Simulation summary

| crystal | symmetry | system | theory | remark | result |
|---|---|---|---|---|---|
| monoclinic Nb2Mo2CN3 | P2/m | (110) surface, d_slab = 10.2 Å | DFT-HSE06 | doubtful: it includes the strain energy of another functional's geometry | surface energy per unit area 2.58 J/m^2 |
| tetragonal Mn2FeB2 | P4/mbm | - | PBEsol+DMFT | - | maximum long-time d-shell magnetic moment in the paramagnetic phase 1.277 Bohr magnetons; largest instantaneous d-electron local moment 2.271 Bohr magnetons |
| La8Pt2Se2TeS3 | C2/m | - | PET-MAD-S 1.6 (machine-learned potential) | - | mean atomic volume 28.0 Å^3/atom |
| orthorhombic Pd13In3 | Amm2 | neutral palladium vacancy defect (site 5 of 7), 32-site supercell, μ_Pd at the Pd-rich limit | MACE-MPA-0 (machine-learned potential) | - | formation enthalpy 1.19 eV |
| rhombohedral PtAgBi2O6 | R3 | neutral silver-on-bismuth antisite defect (site 2 of 2), 30-atom supercell | DFT-PBEsol | - | average outward movement of the atoms coordinating the defect site 0.063 Å; maximum host-atom displacement 0.464 Å |
| hexagonal VNi2Ga | P63/mmc | neutral nickel vacancy defect, 32-atom simulation cell, with respect to the elemental phases | DFT-r2SCAN | doubtful: the cells may be in different spin or electronic states, so their differences needn't come from the stated change | formation enthalpy 1.24 eV |
| tetragonal PtB | I4/mmm | - | DFT-HSE06 | - | N(E) within ~0.2 eV of EF 0.074 states/eV per atom |
| TiP2S6 | R3 | sheet, 2 layers | DFT-r2SCAN | - | EA 5.04 eV |
| Ba2SrCa | P4mm | (110) surface, 10.1 Å film | r²SCAN+D3(BJ)-ATM+SOC | - | computed electronic band gap 0.00 eV |
| Ca2Pb3As3O12Br | P63/m | - | DFT-HSE06 | - | mean atomic volume 15.8 Å^3/atom |
| Cs2NiCl5 | I4mm | neutral Cl vacancy (site 2 of 2), 32-atom cell | DFT-PBEsol | - | net spin magnetisation per cell 5 Bohr magnetons; largest local magnetic moment (spin contribution) 1.432 Bohr magnetons |
| hexagonal Y3InO | P63/mmc | neutral interstitial hydrogen, 30-atom supercell | DFT-HSE06 | - | N(E) within ~0.4 eV of EF 0.662 states/eV per atom |
| orthorhombic La3Mn2N5 | Immm | (010) surface, d_slab = 3.7 Å | DFT-HSE06 | not the ground state; doubtful | computed electronic band gap 0.68 eV |
| VSnS4 | Imma | (110) surface, 7.4 Å film | r²SCAN+rVV10 | doubtful | magnetic moment 0.11 μB/atom |
| Sc3Rh | Pnma | (010) surface, 12.6 Å film | HSE12s | - | work function 3.01 eV |
| Mn2Fe4MgZnN2 | I4/mmm | - | DFT-PBEsol | - | bulk modulus 211 GPa |